First-principles data

| formula | symmetry | case | experiment | functional | remark | average electron effective mass [m_0] |
|---|---|---|---|---|---|---|
| ordered Mg0.4Cd0.2Zn0.4O | R3m, No. 160 | - | - | GGA-PBE | - | 0.21 |
| YInN2 | I41/amd, No. 141 | - | - | WC | - | 0.16 |
| ordered Hf0.5Zr0.5GeO4 | Pm, No. 6 | - | - | GGA-PBEsol | - | 0.74 |
| Bi4S3Te3 | - | sheet | - | PBE+D3(BJ) | - | 0.14 |
| ordered SrZr0.5Ti0.5O3 | P4/mcc, No. 124 | (001) in-plane biaxial strain of +1% | - | GGA-PBEsol | doubtful | 0.77 |
| ordered SbOBr0.5I0.5 | P4mm, No. 99 | - | - | PBE+D3(BJ) | - | 0.36 |
| Ba3Ti2SnO9 | Cmmm, No. 65 | - | - | r²SCAN | doubtful | 2.18 |
| CsAlSiO4 | P63, No. 173 | - | - | mBJ | - | 0.49 |
| Li4SrSe2I2 | P4/mmm | - | - | LAK | - | 0.55 |
| cotunnite (lead chloride) | Pnma, No. 62 | (010) in-plane biaxial strain of +0.75% | - | GGA-PBEsol | doubtful | 0.58 |
| ZrSi2N4 | P21/m | - | - | GGA-PBEsol | doubtful | 1.56 |
| MoSSe | Cm | -2.4% biaxial strain in the (100) plane | - | PBE+D3(BJ) | doubtful | 0.47 |
| MgZnSiO4 | I212121, No. 24 | - | - | PBEsol+D3 | - | 0.37 |
| Cu2ScAlO4 | C2/m, No. 12 | same cell size and shape as Cu2InAlO4 | - | GGA-PBEsol | - | 0.66 |
| tetragonal hafnium oxide | - | - | - | GGA-PBE | doubtful: the result may have an error that comes from the set-up or the analysis | 0.87 |
| ordered AlSe0.75S0.25 | P3m1, No. 156 | - | - | PBE+D3(BJ) | - | 0.48 |
| 1T-vanadium(II) chloride | P-3m1, No. 164 | - | - | r²SCAN | not the ground state | 1.10 |
| Cd3Mg3SSe5 | P3m1, No. 156 | - | - | GGA-PBEsol | - | 0.14 |
| Y3In4N7 | C2/m, No. 12 | - | - | GGA-PBE | - | 0.16 |
| LiNbO3-type ZnTiO3 | R3c | - | - | GGA-PBE | doubtful | 2.06 |
| GaNO4 | P3221, No. 154 | - | - | GGA-PBE | - | 0.53 |
| titanium dioxide | P3121, No. 152 | [11-20] axis strained uniaxially by +0.5% | unstrained TiO2 (anatase, I41/amd): electron mass = 1 m_e (smallest effective mass, slightly oxygen-deficient) | GGA-PBE | - | 1.19 |
| SnPbGe2Se4 | Pm, No. 6 | (001) in-plane biaxial strain of +2.25% | - | rVV10 | doubtful | 0.27 |
| GaAl2N3 | Cm, No. 8 | (010) in-plane biaxial strain of -1.5% | - | LDA | - | 0.29 |